Computed values

| Crystal | Symmetry | Functional | Result |
|---|---|---|---|
| tetragonal Hf3Mn2Zn | P4/mmm, tetragonal | r²SCAN | log moment slope with log volume 1.71; hydrostatic bulk modulus 92.0 GPa |
| monoclinic CaLa2YAs4 | P2/m, monoclinic | r²SCAN+rVV10 | field gradient Vzz (Ca) -0.10 ×10²¹ V/m²; field gradient's asymmetry (Ca) 0.45; quadrupole coupling size (Ca) 0.102 MHz; highest NQR line (Ca) 0.021 MHz; field gradient Vzz (Y) -0.28 ×10²¹ V/m²; field gradient's asymmetry (Y) 0.62 |